Simulation summary

## Mn3InC (Pm-3m, #221)
r2SCAN results
formation energy per atom: -0.11 eV/atom

## TiMnIr2 (P4/mmm, #123)
r2SCAN results
formation energy per atom: -0.78 eV/atom

## YIn2Te4 (R-3m)
r2SCAN results
formation energy per atom: -0.82 eV/atom

## CuIn5S8 (P-42m, #111)
r2SCAN results
formation energy per atom: -0.70 eV/atom

## Rh5Ga2Si (Pbam, #55)
r2SCAN results
formation energy per atom: -0.67 eV/atom

## GdAg3 (Pmmn, #59)
r2SCAN results
formation energy per atom: -0.20 eV/atom

## PtSi64 (R-3m, #166)
r2SCAN results
formation energy per atom: 0.02 eV/atom

## Cs2PdBi2 (Cmcm, #63)
r²SCAN+rVV10 results
formation energy per atom: -0.51 eV/atom

## TbGaO3 (Pnma, #62), NSP calculation
r²SCAN+rVV10 results
formation energy per atom: -3.08 eV/atom

## Heusler Ni2TaGa
r2SCAN results
formation energy per atom: -0.37 eV/atom

## NaPt4Ge4 (I422, #97)
r2SCAN results
formation energy per atom: -0.49 eV/atom

## TcRhAl2 (Fm-3m, #225)
r2SCAN results
formation energy per atom: -0.71 eV/atom

## PbHg8Zn7O16 (C2/m, #12), NSP calculation
r²SCANh results
formation energy per atom: -0.91 eV/atom

## Rh10GeAs4 (R-3m, #166)
r2SCAN results
formation energy per atom: -0.51 eV/atom

## LaLuO3 (Pnma, #62)
r2SCAN results
formation energy per atom: -3.78 eV/atom

## Sr7HfN6 (Pbcn)
r2SCAN results
formation energy per atom: -0.96 eV/atom